[DFT-LDA] IrPtPdSi3 (P4mm), at 20 GPa: near-Fermi-level density of states (DOS, window half-width ≈ 0.2 eV) = 0.504 states/eV per atom
[r2SCAN+rVV10] Ni₂Ag₂In₅Bi (P3m1): near-Fermi-level density of states (DOS, window half-width ≈ 0.2 eV) = 0.453 states/eV per atom
[HSE06 hybrid DFT] Ir5InAl4 (P4/mmm): near-Fermi-level density of states (DOS, window half-width ≈ 0.2 eV) = 0.181 states/eV per atom, Hill shear modulus = 117.3 GPa, modulus of elasticity (Hill average) = 302.0 GPa, elastic stiffness constant C11 = 431.7 GPa, elastic stiffness constant C12 = 130.8 GPa, elastic stiffness constant C13 = 162.0 GPa
[DFT-LDA] FePt₂Ge (Fm3̄m): near-Fermi-level density of states (DOS, window half-width ≈ 0.2 eV) = 1.191 states/eV per atom, mean Fermi velocity ⟨v_F⟩ = 3.215 10⁵ m/s, spin polarization P close to the Fermi level = -55.93 %, maximum local spin moment = 2.714 Bohr magnetons
[mBEEF] Y₂Co₄Si₃P (P4mm): near-Fermi-level density of states (DOS, window half-width ≈ 0.2 eV) = 0.435 states/eV per atom, spin polarization P close to the Fermi level = 19.96 %, maximum local spin moment = 0.655 Bohr magnetons
[GGA-PBEsol] vanadium aluminum carbide MAX phase, (101̄0) plane strained biaxially by +1.5%: near-Fermi-level density of states (DOS, window half-width ≈ 0.2 eV) = 0.574 states/eV per atom, total energy per atom referenced to zero strain = 6.261 meV per atom, average in-plane stress (tensile positive) = 5.743 GPa
[HSE06 hybrid DFT] AuPbSb (F4̄3m): near-Fermi-level density of states (DOS, window half-width ≈ 0.2 eV) = 0.188 states/eV per atom, mean Fermi velocity ⟨v_F⟩ = 7.977 10⁵ m/s
[HSE06 hybrid DFT] MnFe6 (C2/m) (remark: not the ground state): near-Fermi-level density of states (DOS, window half-width ≈ 0.2 eV) = 0.466 states/eV per atom, spin polarization P close to the Fermi level = -57.29 %, maximum local spin moment = 3.404 Bohr magnetons
[HSE06 hybrid DFT] Ag₈Ni (I4/mmm): near-Fermi-level density of states (DOS, window half-width ≈ 0.2 eV) = 0.250 states/eV per atom, Hill shear modulus = 31.17 GPa, modulus of elasticity (Hill average) = 84.36 GPa, elastic stiffness constant C11 = 141.7 GPa, elastic stiffness constant C12 = 56.31 GPa, elastic stiffness constant C13 = 87.98 GPa
[DFT-LDA] MoCo₄Al₅ (P4/mmm): near-Fermi-level density of states (DOS, window half-width ≈ 0.2 eV) = 0.659 states/eV per atom
[GGA-PBEsol] Pb₂CrWO₆ (Fm3̄m), -1.6% axial strain in the [110] direction: near-Fermi-level density of states (DOS, window half-width ≈ 0.2 eV) = 0.196 states/eV per atom, spin polarization P close to the Fermi level = -93.59 %, maximum local spin moment = 2.292 Bohr magnetons, total energy per atom referenced to zero strain = 1.844 meV per atom, uniaxial normal stress (compression negative) = -3.001 GPa
[r2SCAN meta-GGA] CsCd₄Bi₃ (P4/mmm), +1.2% axial strain in the [110] direction: near-Fermi-level density of states (DOS, window half-width ≈ 0.2 eV) = 0.110 states/eV per atom, total energy per atom referenced to zero strain = 0.270 meV per atom, uniaxial normal stress (compression negative) = 0.249 GPa
[HSE06 hybrid DFT] TaGeW₂Si₂ (Amm2), at 5 gigapascals: near-Fermi-level density of states (DOS, window half-width ≈ 0.2 eV) = 0.440 states/eV per atom
[DFT-LDA] Pb₂Sn₂MgS₅ (R3m), at 8 gigapascals: near-Fermi-level density of states (DOS, window half-width ≈ 0.2 eV) = 0.047 states/eV per atom
[revTPSS] MgAu₂Ga (Fm3̄m), cell parameters taken from MgAu₂Al: near-Fermi-level density of states (DOS, window half-width ≈ 0.2 eV) = 0.274 states/eV per atom
[LAK] TiPtS3Te (P3m1): near-Fermi-level density of states (DOS, window half-width ≈ 0.2 eV) = 0.366 states/eV per atom
[GGA-PBEsol] Ti₂CN (C2/m), [100] axis strained by +3%, remaining dimensions unchanged: near-Fermi-level density of states (DOS, window half-width ≈ 0.2 eV) = 0.330 states/eV per atom, total energy per atom referenced to zero strain = 13.27 meV per atom, uniaxial normal stress (compression negative) = 15.39 GPa
[r2SCAN meta-GGA] Hf₃CoBi (P2₁/m): near-Fermi-level density of states (DOS, window half-width ≈ 0.2 eV) = 0.778 states/eV per atom
[TM] Nb₆Si₂BC (C2/m): near-Fermi-level density of states (DOS, window half-width ≈ 0.2 eV) = 0.405 states/eV per atom
[vdW-DF3-opt1] YIrSi3 (I4mm): near-Fermi-level density of states (DOS, window half-width ≈ 0.2 eV) = 0.293 states/eV per atom
[BEEF-vdW] Pt2Co5Ni3 (P3m1), at 5 GPa: near-Fermi-level density of states (DOS, window half-width ≈ 0.2 eV) = 1.118 states/eV per atom, spin polarization P close to the Fermi level = -71.75 %, maximum local spin moment = 1.880 Bohr magnetons
[GGA-PBEsol] CaYSe₂ (R3̄m): near-Fermi-level density of states (DOS, window half-width ≈ 0.2 eV) = 0.357 states/eV per atom, mean Fermi velocity ⟨v_F⟩ = 6.443 10⁵ m/s, Hill shear modulus = 41.56 GPa, modulus of elasticity (Hill average) = 103.5 GPa, elastic stiffness constant C11 = 121.1 GPa, elastic stiffness constant C12 = 33.41 GPa
[r2SCAN+rVV10] PtTaSe₄ (C2/m): near-Fermi-level density of states (DOS, window half-width ≈ 0.2 eV) = 0.520 states/eV per atom
[DFT-LDA] trigonal barium disilicide (P3̄m1), (112̄0) plane strained biaxially by +0.75%: near-Fermi-level density of states (DOS, window half-width ≈ 0.2 eV) = 0.325 states/eV per atom, mean Fermi velocity ⟨v_F⟩ = 5.627 10⁵ m/s